First-principles data

Li<sub>3</sub>UO<sub>4</sub> (space group I4/mmm)
functional: GGA-PBEsol
max. atomic spin moment m<sub>s</sub>: 0.782 Bohr magnetons

Ni<sub>4</sub>InSn<sub>2</sub>Sb (space group I4/mmm)
functional: HSE06 hybrid DFT
computed E<sub>gap</sub>: 0.0 eV